We ran DFT (r2SCAN) on barium beryllium oxide (BaBe4O5) [Cmm2, no. 35] and found that its crystallographic density Dx is 3.73 g/cc, its ΔE vs. competing phases is 78 meV atom⁻¹ and its energy of cohesion is 6.02 eV per atom.